Calculated properties

At the ωB97M-V//ωB97X-D3(BJ) level, the AlF2 + Cl⁺ dissociation channel of isolated AlF2Cl⁺ (remark: not checked against measurements) shows a dissociation energy at 0 K of 5.83 eV. At the r2SCAN-D4//ωB97X-D3(BJ) level, the gas-phase dissociative ionization e⁻ + RhCp(CO)(NCMe) → RhCp(NCMe)⁺ + CO + 2 e⁻ (NCMe: acetonitrile) (remark: not checked against measurements) shows a thermochemical threshold energy at 0 K of 8.11 eV. According to scalar-relativistic CCSD(T), a pair of neutral Cr and Pb atoms in vacuum (lowest electronic state found, spin-unrestricted) (remark: unlike r2SCAN's) has a net number of unpaired spins (1.2 Å apart) of 0.00, a net number of unpaired spins (1.4 Å apart) of 2 and a net number of unpaired spins (1.5 Å apart) of 2. At the transition-state theory on optB88-vdW//r2SCAN+rVV10 (no better than guessing on published processes) level, the initial uptake of MoOCl4 after the inhibitor butanal (100 Pa; a layer with a one-molecule gap in each cell wherever it stays) on bare TiN(100) versus amorphous SiO2 with 4.1 OH per nm² (precursor at 10 Pa) (remark: r2SCAN+rVV10 missed its lab check on sticking probabilities; first steps on ideal surfaces, not a film's selectivity; one patch of a glass that a learned potential made; the limits are for a further step that takes 1 s or no time; the slab has a lower form; this approach missed its lab check on selectivity; uptake on TiN(100) is rough) shows a lower limit of log10 of the uptake rate on TiN(100) over that on SiO2 (550 °C) of 0.3 and a upper limit of log10 of the uptake rate on TiN(100) over that on SiO2 (550 °C) of 2.4. According to HSE06 ΔSCF on r2SCAN+rVV10 geometries, a surface N atom (bonded to 2 H and Si, and to Hf of the adsorbate; 0.2 Å above the adsorbate-free surface's top heavy atom) beside the adsorbed product of the step N-H* + Hf(NEtMe)4 → N-Hf(NEtMe)3* + HNEtMe on β-Si3N4 (0001) with surface densities of 6.0 nm⁻² for NH2 and 6.0 nm⁻² for NH (coverage 0.67 per nm²) (remark: its lab check passed, but had no case like this; the product may have lower forms) has a core-level N 1s binding energy (from the vacuum level of the adsorbate-free surface, calibrated to one measured line) of 402.62 eV and a core-level N 1s binding-energy shift (relative to the substrate's own line) of 2.18 eV. At the r2SCAN+rVV10 level, the band of the rock of CH3 bonded to Si (mixed with the antisymmetric Si-C stretch of CH3 bonded to Si; the 3rd highest in wavenumber of 3 such; 3 modes per cell) at the reacting site after the step O-H* + SiMe3(NMe2) → O-SiMe3* + HNMe2 on dehydrated a-SiO2 with 1.4 free OH groups per nm² and strained, exposed Si atoms (1.5 nm² cell) (remark: one small patch, and a learned potential made the glass; the product may have lower forms) shows a share of the named motion in the band of 62 %. At the LAK on r2SCAN geometries level, an In atom (neighbours O at 2.07, 2.07, 2.16, 2.19 and 2.37 Å; nearest metal In at 3.32 Å; 2.62 Å from the defect) at an O vacancy (charge +1; the missing O was bonded to 4 In; nearest metals In at 2.1 Å, In at 2.2 Å, In at 2.6 Å, In at 2.6 Å and In at 3.7 Å) in amorphous In-Ga-Zn-O (In:Ga:Zn = 3:1:1) (remark: not checked against measurements; a learned potential made the glass; the structure isn't a minimum in HSE06; it may ionize in a larger cell; the isotropic part lacks core polarization; this form is never the stable one in HSE06) shows an isotropic ¹¹⁵In hyperfine coupling of 95.0 MHz, a principal ¹¹⁵In hyperfine value (smallest in size) of 92.0 MHz, a principal ¹¹⁵In hyperfine value (middle in size) of 94.0 MHz and a principal ¹¹⁵In hyperfine value (largest in size) of 99.0 MHz. According to optB88-vdW//rev-vdW-DF2, the reaction Ru(tmm)* + O* → Ru(CH2C(CH)CH2)* + OH* on Ru(10-11) (tmm: trimethylenemethane) (remark: the same calculation in rev-vdW-DF2 missed its lab check) has an activation barrier from the separately adsorbed reactants of 1.46 eV. At the ωB97X-D3(BJ) level, gaseous GeMeBr3⁻ (doublet, anion of: tribromo(methyl)germane) shows a largest Br-Ge-C angle of 100 degrees. At the LDA on r2SCAN+rVV10 geometries level, a shorted parallel-plate capacitor made of (0001)-oriented WZ GaN and (111)-oriented, zirconium-terminated ZrN electrodes (8 cation planes thick, rock-salt ZrN strained to fit the film, abrupt single-domain model) (remark: the same calculation in HSE06 missed its lab check; carriers spilled into the film in r2SCAN+rVV10, so barriers and fields reflect a pinned band edge, not the interface; in GaN, electron barriers came out too high and hole barriers too low) shows an electron barrier (interface that the polarization points away from) of -0.92 eV, an electron barrier (interface that the polarization points toward) of 0.57 eV, a hole barrier (interface that the polarization points away from) of 2.84 eV and a hole barrier (interface that the polarization points toward) of 1.36 eV. According to r2SCAN+rVV10, polar orthorhombic Hf0.5Zr0.5O2 with Ti substituting for 25% of the cations (stress-free, one quasi-random Hf12Zr12Ti8O64 cell, uniform polarization reversal with oxygen crossing the cation planes, through Pbcm) has a volume per cation site (at the transition state) of 31.58 Å³ and a computed band gap (at the transition state) of 3.1 eV. At the r2SCAN-D4//ωB97X-D3(BJ) level, the gas-phase dissociative ionization e⁻ + Ru(dmbd)(CO)2 → Ru(dmbd)(CO) + CO⁺ + 2 e⁻ (dmbd: 2,3-dimethylbutadiene) (remark: not checked against measurements) shows a thermochemical threshold energy at 0 K of 16.00 eV.